Simulation summary

compound; system; functional; remark; TS energy shift, covered minus clean surface, gas-referenced [eV]
surface reaction CH3OH(ads) → CH3O(ads) + H(ads) on Cp-covered Ir(211) (1.6 Cp nm⁻²); cell cross-section 1.82 nm^2; rev-vdW-DF2; "this method missed its lab check on clean surfaces' barriers; the clean surface's cell may differ in width"; 0.07